Simulation summary

Calculations on the reaction H2O(g) → OH* + H* (dissociative adsorption; OH goes to the In atom and H to the P atom) at two top atoms that face each other across a trough (bare In and bare P) on bare InP (110) surface (1.47 nm² cell) with RPBE//r2SCAN+rVV10 (remark: not checked against measurements) yield a reactant adsorption energy (negative if bound) of -0.48 eV and a product energy relative to the isolated reactants of 0.17 eV.

Calculations on the reaction La-O + H2 → La-H + H-O of one molecule with one La-O bond in amorphous-phase LaAlO3 (at one 2.5 Å bond picked as typical, with the attacked La bonded to 8 O, and the leaving O to 1 Al and 3 La at angles of 92°, 98° and 104° to the bond) with r2SCAN+rVV10 (remark: this method missed its lab check on reaction energies; a learned potential made the glass; other bonds change too; the search is unsure in glasses with a metal; includes a lasting rearrangement of the glass) yield a G(products) − G(reactants) at 25 °C with each gas at 1 bar of 2.10 eV, a G(products) − G(reactants) at 400 °C with each gas at 1 bar of 2.60 eV and a G(products) − G(reactants) at 900 °C with each gas at 1 bar of 3.26 eV.

With RPBE//rev-vdW-DF2, we obtain for the SiHCl3* → SiHCl2* + Cl* reaction on dmap-precovered (1.9 dmap/nm²) NiSi(111) with Ni/Si termination (1.54 nm² cell, dmap: 1-dimethylamino-2-propoxide) (remark: not checked against measurements; the layer has a lower arrangement that the search missed) an energy of reaction with all species adsorbed separately of -1.26 eV.

Calculations on the aqueous In(NH2)2(NH3)-NHIn(NH2)2(NH3) + HCl reaction (In–N cleavage, InN cluster model) (3 further explicit waters, etchant at 1 mol/L, its parts already together, a path on which the metal first binds the new group) with LC-ωPBE-D3(BJ)/SMD//B3LYP-D4 (remark: this method missed its lab check; the metal has fewer neighbors than in many solids, so may react far more easily than its film; the metal may hold too few waters; ωB97M-V's barriers on metals are below measured ones; forms with a further bridge, which can be much lower, were left out) yield a maximum Gibbs energy rise from the reactants or any minimum to a later transition state at 25 °C of 70.8 kJ mol⁻¹ and a log10 of the Eyring rate constant per bond (s⁻¹) at 25 °C and 1 M preassociated etchant of 0.4.

With rev-vdW-DF2, we obtain for Hf(MeCp)(CH3) adsorbed on Hf/N-terminated HfN(100) a d_min(Hf–N), adsorbate Hf to surface N of 2.11 Å, a shortest hafnium-hafnium bond from adsorbate to surface of 3.09 Å, a d_min(C–Hf), adsorbate C to surface Hf of 2.52 Å, a largest Hf-C bond length inside the adsorbate of 2.56 Å and a longest C-C bond length in the adsorbate of 1.50 Å.

Calculations on an O atom (bonded to 4 Zn; 2.83 Å from the defect) at interstitial H (charge +1; as a hydroxyl; nearest metals Zn at 2.5 Å, In at 2.6 Å, Zn at 2.6 Å, Zn at 2.6 Å and In at 3.0 Å) in amorphous InZnO_x (In/Zn = 1/2) with LAK on r2SCAN geometries (remark: such values missed their lab check; a learned potential made the glass; includes a lasting rearrangement of the glass) yield a nuclear quadrupole coupling constant C_Q of ¹⁷O of 1.70 MHz.

With binary-encounter-Bethe (BEB) theory on G0W0 levels//ωB97X-D3(BJ), we obtain for gaseous Si(O)H (name: hydridooxosilicon) (remark: this method missed its lab check) a peak total electron-impact ionisation cross-section of 5.34 Å².

With rev-vdW-DF2, we obtain for CH3OH adsorbed on the Ru(10-15) surface precovered with 8.9 × 10^14 O atoms/cm² (1.35 nm² cell) (remark: this method missed its lab check on clean surfaces; the search may have missed a lower arrangement of the layer) an adsorption energy E_ads (negative = bound) of -1.11 eV and a weakening of adsorption relative to the clean surface (positive if weaker) of -0.09 eV.

Calculations on an O atom (bonded to 1 In and 3 Zn; to 4 Zn without the defect; 3.24 Å from the defect) at interstitial H (charge -1; as a hydroxyl; nearest metals Zn at 2.2 Å, Zn at 2.4 Å, Zn at 2.5 Å, Zn at 2.5 Å and Zn at 2.6 Å) in amorphous In-Zn oxide (In:Zn = 1:3) with LAK on r2SCAN geometries (remark: such values missed their lab check; a learned potential made the glass; it may ionize in a larger cell; metals trap two of the electrons, and in HSE06 such forms are almost never as stable as charge +1; the sign means little, as η is near 1) yield a nuclear quadrupole coupling constant C_Q of ¹⁷O of 2.06 MHz.

Calculations on the band of the rock of CH3 bonded to C (mixed with the twist of CH2 bonded to C and Mo; the higher in wavenumber of 2 such; one mode per cell) at the reacting site after the step O-MoCl4* + AlEt3 → O-MoEtCl3* + AlEt2Cl (earlier: MoCl5 binds at O-H and loses Cl as HCl) on α-cristobalite SiO2(101) with 4.9 single silanols per nm² (1.6 nm² cell) with r2SCAN+rVV10 (remark: the product may have lower forms) yield a weight of the assigned motion in the band of 50 %.

Calculations on an O atom (bonded to H and C, and to Si of the surface; donating an H bond to N) of intact adsorbed EtOH on amorphous Si3N4 with 4.3 F and 4.3 NH per nm² (coverage 0.86 per nm²) with HSE06 ΔSCF on r2SCAN+rVV10 geometries (remark: not checked against measurements; one small patch, and a learned potential made the glass; the surface is metastable, as it has a lower form) yield an O 1s core-electron binding-energy shift with respect to O bonded to H and C in gaseous C2H5OH of -0.04 eV.

With r2SCAN+rVV10, we obtain for N2H4 adsorbed on amorphous HfO2 with 6.7 F per nm² (coverage 0.84 per nm², intact) (remark: one small patch, and a learned potential made the glass; the surface is metastable, as it has a lower form; a bond of the surface opens) an adsorbate net charge from Bader analysis of 0.17 e and a ΔE_vac on adsorption of -0.86 eV.

With r2SCAN+rVV10, we obtain for initially bare 4H-SiC(11-20), after adsorbing 11.2 HCl per nm² (1.07 nm² cell) (remark: a rebuilt layer, which a real surface needn't reach) an initial mean Bader charge on lifted surface C with 2 bonds to added H of -2.74 e, a mean Bader charge on the modified surface, lifted C bonded to 2 added H of -1.49 e, an average length of the intact C–Si back bonds before surface modification (lifted surface C bonded to 2 added H) of 1.761 Å and a final mean length of the C–Si back bonds that survive modification, for surface C lifted and bonded to 2 added H of 1.863 Å.

With r2SCAN, we obtain for an O atom (bonded to 1 In, 1 Ga and 2 Zn; 3.70 Å from the defect) at interstitial H (charge +1; as a hydroxyl; nearest metals Zn at 2.5 Å, In at 2.7 Å, Zn at 2.7 Å, In at 2.8 Å and In at 3.5 Å) in non-crystalline In–Ga–Zn oxide with [In]:[Ga]:[Zn] = 2:1:2 (remark: such values missed their lab check; a learned potential made the glass; includes a lasting rearrangement of the glass) a nuclear quadrupole coupling constant C_Q of ¹⁷O of -2.11 MHz and an asymmetry η_Q of the quadrupole coupling tensor of 0.68.

With HSE06 on r2SCAN geometries, we obtain for an O atom (neighbours Ga at 1.94 Å (which has 5 O), Zn at 2.14 Å (5 O), In at 2.17 Å (5 O), In at 2.49 Å (3 O); 3.24 Å from the defect) at an O vacancy with one H 2.7 Å away (charge 0; as H on metal; the missing O was bonded to 1 In, 1 Ga and 1 Zn; the metals nearest to the vacant site are In at 2.0 Å, Zn at 2.1 Å, Zn at 2.3 Å, Zn at 3.1 Å and In at 3.2 Å) in amorphous InGaZnO4 (remark: not checked against measurements; a learned potential made the glass; the structure isn't a minimum in HSE06; it may ionize in a larger cell; this form is never the stable one in HSE06) a ¹⁷O isotropic hyperfine coupling constant of -42.3 MHz, a ¹⁷O hyperfine principal value (smallest in magnitude) of -35.5 MHz, a principal ¹⁷O HFCC (middle in magnitude) of -35.7 MHz and a principal ¹⁷O hyperfine coupling constant of largest magnitude of -55.5 MHz.

With RPBE, we obtain for Co_5 cluster on the clean IrO2(110) surface (lowest form found, unreacted with the surface) (remark: the same calculation in r2SCAN+rVV10 missed its lab check; may include a change of the surface itself; the thin slab distorts) an energy per atom to break the cluster up completely into isolated adatoms on the surface of 0.54 eV and a detachment energy of one atom to an isolated adatom of 0.62 eV.

Calculations on (B, La)-codoped AlN in the rocksalt structure (8.33% and 8.33% of cation sites, respectively) (stress-free, one quasi-random Al40B4La4N48 cell) with HSE06 on r2SCAN+rVV10 geometries (remark: not checked against measurements) yield an E_VBM − E_VBM(wurtzite), aligned at the anions of -0.12 eV and a shift of the conduction band minimum from its wurtzite-phase value, referenced to the anions of 0.15 eV.

With PBEsol + defect scattering theory, we obtain for the v_Mo-C_i associate in Al8Mo3 [C2/m, No. 12] (vacancy on the 4i Mo site, in a hole beside the vacant site, cell with β = 101°) (remark: not checked against measurements; only the initial slope, as a whole at.% may add far less; may not be converged with the cell's size) a Δρ_0,avg/c in the dilute limit of 11300 μΩ cm per at.%.

With r2SCAN, we obtain for a Ga atom (bonded to 4 O; 3.59 Å from the defect) at an O vacancy holding two H (charge 0; as two H on metals; the missing O was bonded to 2 In and 1 Ga; nearest metals Ga at 1.9 Å, Ga at 2.7 Å, In at 2.9 Å, Ga at 3.2 Å and In at 3.3 Å) in amorphous InGaO_x (In/Ga = 1/2) (remark: not checked against measurements; a learned potential made the glass; with the core hole its sign may differ) an initial-state Ga 1s core-level shift (CLS) from the mean Ga binding energy in the defect-free film of -0.21 eV and an initial-state Ga 1s core-level binding energy shift relative to the same atom in the defect-free structure of -0.01 eV.

With transition-state theory on r2SCAN+rVV10, we obtain for an individual Ti adatom on Cu(110) at +3% (tensile) in-plane biaxial strain (remark: not checked against measurements; the adatom is metastable, as it's lower once it enters or rearranges the surface) a hopping rate per path in the second easiest direction at 25 °C of 2.7e-12 s⁻¹, a hopping rate per path in the second easiest direction at 100 °C of 1.9e-07 s⁻¹, a hopping rate per path in the second easiest direction at 250 °C of 0.061 s⁻¹ and a hopping rate per path in the second easiest direction at 400 °C of 69 s⁻¹.

With r2SCAN+rVV10 on r2SCAN geometries, we obtain for an interstitial metal atom, Zr, in a-SiN:H with hydrogen concentration of 20 at.% (charge +4, Fermi level at mid-gap, mean over cells' lowest sites) (remark: not checked against measurements; the glass is a bond-switching model) an E_sol vs. bulk Zr of 3.87 eV and an E_sol vs. isolated Zr atom of -2.09 eV.

With G0W0@ωB97X-D3(BJ)//ωB97X-D3(BJ), we obtain for gaseous SiH2FBr (name: bromofluorosilane) a binding energy of occupied level 1, counted from the highest, with levels of like energy grouped of 11.3 eV, a binding energy of occupied level 2, counted from the highest, with levels of like energy grouped of 11.6 eV, a binding energy of occupied level 3, counted from the highest, with levels of like energy grouped of 13.1 eV, a binding energy of occupied level 4, counted from the highest, with levels of like energy grouped of 13.6 eV, a binding energy of occupied level 5, counted from the highest, with levels of like energy grouped of 16.5 eV and a binding energy of occupied level 6, counted from the highest, with levels of like energy grouped of 16.6 eV.

Calculations on the SiH2Cl2* → SiHCl2* + H* step on CsCl-type RuSi(110) with Ru/Si termination and a PF3 precoverage of 3.1 nm⁻² (0.97 nm² cell) with optB88-vdW//rev-vdW-DF2 (remark: the same calculation in rev-vdW-DF2 missed its lab check on clean surfaces' barriers) yield a reverse activation barrier from the separately adsorbed products of 0.57 eV, an E_a,app (from the gas-phase reactant) of -0.91 eV and an E_TS(covered) − E_TS(clean), both relative to the gas phase of 0.32 eV.

With HSE06, we obtain for interstitial hydrogen in amorphous indium tin zinc oxide (In:Sn:Zn = 3:1:2) (remark: a learned potential made the glass; not checked against measurements; some of its traps are shallow in r2SCAN, and may ionise in a larger cell) an inter-site SD of the energy change on going from the hydride to a hydroxyl beside two trapped electrons at net charge -1 of 0.38 eV.